{"compound": "A-type lanthanum oxide", "system": "yttrium-on-lanthanum substitution adjacent to a hydrogen interstitial (Y(La)–Hᵢ), charge +1, C1 symmetry, local vibrational mode: the 3rd highest of 3, a bend or wag of H across its bond to O", "method": "PBEsol at r²SCAN's lattice", "harmonic vibrational frequency [cm-1]": 732}
{"compound": "α-alumina", "space_group": "R3̄c", "system": "hafnium-on-aluminum substitution adjacent to a nitrogen-on-oxygen substitution (HfAl–NO), in its lowest form at each charge", "method": "HSE06 hybrid DFT", "remark": "the supercell may bias an open shell's anisotropy; not checked against measurements", "variation in defect formation energy with Fermi level at the top of the valence band, charge state +1, isotropic volume change of -1.5% [meV]": 301, "variation in defect formation energy with Fermi level at the top of the valence band, charge state +1, isotropic volume change of +1.5% [meV]": -291, "strain-induced shift in formation energy under -2% in-plane biaxial strain on (001), q = +1, EF = E_VBM [meV]": 749, "strain-induced shift in formation energy under +2% in-plane biaxial strain on (001), q = +1, EF = E_VBM [meV]": -501, "change in defect formation energy at -1% strain under uniaxial stress along [100] for charge state +1, most favorable orientation, Fermi level at the VBM [meV]": 120, "change in defect formation energy at +1% strain under uniaxial stress along [100] for charge state +1, most favorable orientation, Fermi level at the VBM [meV]": -109}
{"compound": "diamond (carbon)", "system": "substitutional arsenic atom adjacent to a native carbon interstitial (As(C)–Cᵢ), charge 0, spin 1/2, about Cs symmetry, nucleus: C with 4 C at 1.38 to 1.55 Å, 1.38 Å from the atom with the most spin", "method": "HSE06 hybrid DFT", "remark": "its atoms moved far from the named sites", "smallest-magnitude principal component of the carbon-13 HFC tensor [MHz]": -21.9, "intermediate-magnitude principal value of the ¹³C hyperfine tensor [MHz]": -23.4, "A(¹³C) principal value (largest in magnitude) [MHz]": -28.0, "core polarisation term of the ¹³C isotropic HFCC [MHz]": 2.81}
{"compound": "silicon dangling bond (three carbon neighbors) with added oxygen near the interface between SiO₂ and the polar faces of 4H-SiC (model 3)", "system": "0.7 Å into the 4H-SiC from interface 1, the Si face, (0001), of 4H-SiC against SiO2", "method": "HISS", "remark": "one site in one model; the site was built around H, so may be tight; a lower structure may be missing; the passivant also bonds to other atoms; the defect moves or rebonds away from this site; not checked against measurements", "O binding energy at fixed charge state q = +1 (free-atom reference, positive = bound) [eV]": 3.19, "energy required to remove the bound O as a free atom when the Fermi level lies at the 4H-SiC valence band maximum (VBM) [eV]": 3.19}